Calculated properties

With DFT (r2SCAN), we obtain for Cl_{i} in N1 Ta3 Zr3 (Fd-3m, cubic) a change of the cell's net moment with one Cl atom added of 0.00 μB. Calculations on interstitial Cl in Gd2Ru2O7 (Fd-3m) with DFT (r2SCAN) yield a change of the cell's net moment with one Cl atom added of 1 μB. With DFT (r2SCAN), we obtain for interstitial Cl in La2MgNbO6 (P21/c) a change of the cell's net moment with one Cl atom added of -3 μB. Calculations on Cl_{i} in C6 Nb1 Zr5 (C2/m, monoclinic) with DFT (r2SCAN) yield a change of the cell's net moment with one Cl atom added of 0.00 μB. Calculations on interstitial Cl in Zr5O2N5 (C2/m) with DFT (r2SCAN) yield a change of the cell's net moment with one Cl atom added of 0.00 μB. Calculations on Cl_{i} in N1 O2 Zr5 (C2/c, monoclinic) with DFT (LDA) yield a change of the cell's net moment with one Cl atom added of 0.00 μB. With DFT (r2SCAN), we obtain for Cl_{i} in N1 Ti3 Zn1 (Cmcm, orthorhombic) a change of the cell's net moment with one Cl atom added of 0.00 μB. Calculations on interstitial Cl in delta′-NbN (P63/mmc) with DFT (r2SCAN) yield a change of the cell's net moment with one Cl atom added of 0.00 μB. With DFT-PBEsol, we obtain for Cl_{i} in O1 Rh1 Sc3 (Cmcm, orthorhombic) a change of the cell's net moment with one Cl atom added of 0.00 μB. With DFT (r2SCAN), we obtain for Cl_{i} in Zr2AlC MAX phase a change of the cell's net moment with one Cl atom added of 0.00 μB. Calculations on Cl_{i} in Nb8 O14 Sr1 (Pbam, orthorhombic) with DFT (r2SCAN) yield a change of the cell's net moment with one Cl atom added of 0.00 μB. Calculations on Cl_{i} in Ge1 N2 Sc3 (P63/mmc, hexagonal) with DFT (r2SCAN) yield a change of the cell's net moment with one Cl atom added of 0.00 μB.